First-principles data

[r2SCAN+U+rVV10] C5H18N2O21Se6V3 (space group P1): formation energy = -0.93 eV/atom
[r2SCAN+rVV10] CsAg2BiS3 (space group P2_1/c): density of states effective mass for electrons = 0.43 m_0, effective density of states at the conduction band edge at room temperature = 7.1e+18 per cm³, energy separation to the next conduction band = 0.61 eV, mh = 1.3 m_0, hole DOS mass mdh = 3.4 m_0, effective density of states for holes at room temperature = 1.6e+20 per cm³
[r2SCAN+rVV10] CaIn2UTe4 (space group P2/m): formation energy = -0.90 eV/atom
[r2SCAN shifted to the HSE06 gap] NaLa(SeO3)2 (space group P2_1/c): 589 nm refractive index for polarization 48° off the c-axis = 1.88, n (E ∥ b, λ = 589 nm) = 1.88, index of refraction at 30° to the a-axis for a wavelength of 589 nm = 1.93
[r2SCAN+U] Bi2FeHfO6 (space group P2_1/c): EFG Vzz (Hf) = 4.18 ×10²¹ V/m², asymmetry parameter of the electric field gradient at Hf = 0.55, unsigned quadrupole coupling constant (QCC) of Hf = 341 MHz, highest ν_NQR(Hf) = 70.7 MHz
[r²SCAN] BaMg2(PO4)2 (space group P-3): P–O nearest-neighbor distance = 1.51 Å, Mg–O nearest-neighbor distance = 1.89 Å, Ba–O nearest-neighbor distance = 2.78 Å
[r2SCAN+U] BaScPuO6 (space group P-31c): calculated smallest valence-to-conduction band separation at the same k-point = 2.14 eV, bandgap calculated with spin–orbit coupling (SOC) = 1.75 eV
[r2SCAN shifted to the HSE06 gap+SOC] SrMg2Bi2 (space group C2/m): calculated blueshift of the absorption onset from the bandgap = 0.42 eV, energy at which direct absorption first reaches 10 per micrometre = 1.50 eV, absorption coefficient at 589 nm from direct transitions = 33 per μm, ideal solar conversion efficiency of a 0.5 micron thick PV cell without phonon-assisted absorption = 0.3 %